First-principles data

formula; space group; functional; remark; energy of mixing from La2Pt2In and La2Pt2Mg in the P4/mbm structure [meV/atom]
La4Pt4MgIn; P4/m; HSE03; doubtful: it includes the strain energy of another functional's geometry; -1.386